DFT results

Crystal & Symmetry & Functional & Energy of formation [eV/atom] \\
\hline
Y3AgSnS7 & P63 & DFT (r2SCAN) & -1.61 \\
defect stannite ZnGa2Se4 & I-42m & DFT (r2SCAN) & -0.76 \\
Sc5MgGa4 & P4/mmm & DFT (r2SCAN) & -0.52 \\
Pa2CrCo3P4 & P-4m2 & DFT (r2SCAN) & -0.92 \\